formula & symmetry & case & theory & remark & result \\
\hline
Sc3Co2Pd & P4/mmm & Zn substituting for Co, 1 in 8 & DFT (r2SCAN) & doubtful & M$_{tot}$ per cell 3.213 μB \\
Cs$_{2}$RhF$_{4}$Cl$_{2}$ & I4/mmm & neutral Cl self-interstitial (Cl$_{\mathrm{i}}$), 36-atom cell & DFT-PBEsol & doubtful: the moment doesn't fit the electron count, so bands are partly filled on this k-mesh & M$_{tot}$ per cell 1.946 μB; largest on-site spin moment 0.563 μB \\
monoclinic GdNbO$_{4}$ & - & O-site P (P$_{\mathrm{O}}$) (3-fold site), 1 in 16 & DFT-PBEsol & doubtful: the run may have ended in a false, metastable or unconverged electronic or spin state & M$_{tot}$ per cell 29 μB \\
CaSnF6 & Fm-3m & In substituting for Sn, 1 in 4 & WC & - & M$_{tot}$ per cell 1 μB; largest on-site spin moment 0.120 μB \\
K$_{2}$H$_{6}$SnO$_{6}$ & R-3 & neutral missing H atom (v$_{\mathrm{H}}$), 60-atom cell & r2SCAN+rVV10 & - & M$_{tot}$ per cell 1 μB; largest on-site spin moment 0.719 μB \\
InAl$_{2}$NP$_{2}$ & I-4m2 & neutral missing N atom (v$_{\mathrm{N}}$), 30-atom cell & hybrid DFT (HSE06) & doubtful & M$_{tot}$ per cell 0.480 μB; largest on-site spin moment 0.015 μB \\
WMo$_{2}$VTe$_{8}$ & P3m1 & neutral missing Te atom (Va$_{\mathrm{Te}}$) (site 4 of 8), 36-atom cell & r2SCAN+rVV10 & - & M$_{tot}$ per cell 5.055 μB; largest on-site spin moment 1.252 μB \\
InTe & C2/m & neutral missing In atom (v$_{\mathrm{In}}$) (site 1 of 3), 36-atom cell & r2SCAN+D3(BJ) & doubtful & M$_{tot}$ per cell 0.500 μB; largest on-site spin moment 0.080 μB \\
In$_{2}$Al$_{5}$P$_{4}$As$_{3}$ & R3m & neutral missing In atom (v$_{\mathrm{In}}$) (site 2 of 2), 42-atom cell & DFT-PBEsol & doubtful & M$_{tot}$ per cell 0.250 μB; largest on-site spin moment 0.086 μB \\
FrMnSb & P4/nmm & neutral Sb vacancy, 24-atom cell & hybrid DFT (HSE06) & doubtful & M$_{tot}$ per cell 0.000 μB; largest on-site spin moment 4.505 μB \\
antifluorite Mg$_{2}$Ge & Fm-3m & Mg-site Au (Au$_{\mathrm{Mg}}$), 1 in 16 & AM05 & doubtful: the moment doesn't fit the electron count, so bands are partly filled on this k-mesh & M$_{tot}$ per cell 0.564 μB; largest on-site spin moment 0.037 μB \\
Mg$_{2}$Cd$_{2}$Se$_{3}$Te & R3m & Te-site Bi (Bi$_{\mathrm{Te}}$), 1 in 4 & DFT (r2SCAN) & doubtful: the moment doesn't fit the electron count, so bands are partly filled on this k-mesh & M$_{tot}$ per cell 0.778 μB; largest on-site spin moment 0.238 μB \\